[DFT-r2SCAN] BaMg2AgSi [I4mm], neutral antisite Si on the Ag sublattice (SiAg), cell size N_atoms = 25: average outward displacement of the defect's nearest neighbors = -0.062 angstrom, greatest distance moved by any host atom = 0.179 angstrom
[DFT-r2SCAN] ordered In0.25Al0.75P0.75As0.25 [Pmm2], neutral P vacancy defect (VP) (site 3 of 3), cell size N_atoms = 64: average outward displacement of the defect's nearest neighbors = -0.150 angstrom, greatest distance moved by any host atom = 0.190 angstrom
[DFT-r2SCAN] HfTi3Zn4 [P4/mmm], neutral Hf vacancy, 32-atom cell (remark: doubtful: the result may have an error that comes from the set-up or the analysis): average outward displacement of the defect's nearest neighbors = -0.108 angstrom
[DFT-r2SCAN] MnSnSb2O8 [Cmmm], neutral Sb vacancy, 24-atom cell (remark: not the ground state): average outward displacement of the defect's nearest neighbors = 0.218 angstrom, greatest distance moved by any host atom = 0.328 angstrom